Computed values

According to HSE06@PBE, trigonal Zn4S2SeTe (space group No. 156) ([0001] axis strained uniaxially by -2%) has a calculated energy gap of 1.24 eV.

At the PBEsol+DMFT level, tetragonal Al4CoIr5 (space group No. 123) (biaxially strained by +1% in the (001) plane) shows a calculated energy gap of 0.00 eV.

According to HSEsol, AgCo4Ni3 (space group P3m1) (-2.25% biaxial strain in the (0001) plane) has a calculated energy gap of 0.00 eV.

According to B1WC, monoclinic AlTlHg2Cl4 (space group No. 8) has a calculated energy gap of 2.30 eV.

According to HSE06, monoclinic TiZn2Ag4GeSe8 (space group No. 5) has a calculated energy gap of 1.77 eV.

At the PBEsol+D3 level, triclinic GaAl3P4S12Se4 (space group No. 1) shows a calculated energy gap of 1.98 eV.

According to HSE06+D3(BJ), monoclinic C4HN5 (space group No. 14) (at p = 6 GPa) has a calculated energy gap of 4.81 eV.

According to HSE06, orthorhombic Ag3ZnCd6Sr (space group No. 38) (at p = 6 GPa) has a calculated energy gap of 0.00 eV.

At the PBEsol level, PdPtS4 (space group Pca21) (on the lattice of PdPtSe4) shows a calculated energy gap of 0.00 eV.

At the HSE06 level, rhombohedral Zn2HgBeSe4 (space group No. 160) shows a calculated energy gap of 1.34 eV.

At the r2SCAN level, cubic In3Pu (space group No. 221) (remark: not the ground state) shows a calculated energy gap of 0.00 eV.

According to HSE06, orthorhombic Ca2Cs4Cl4IBr3 (space group No. 38) ([010] axis strained uniaxially by +0.5%) has a calculated energy gap of 5.45 eV.

At the LDA level, monoclinic Ge2ZnO3 (space group No. 11) (lattice parameters set to Sn2ZnO3 values) shows a calculated energy gap of 1.42 eV.

At the MS-B86bl level, trigonal Al2In2NP3 (space group No. 156) (lattice parameters set to Ga2Al2NP3 values) shows a calculated energy gap of 0.00 eV.

According to GW (G0W0@r2SCAN), tetragonal Na2H4InO4Br (space group No. 129) has a calculated energy gap of 6.12 eV.

According to HSE06@PBE, trigonal W4Se5Te3 (space group No. 156) has a calculated energy gap of 0.63 eV.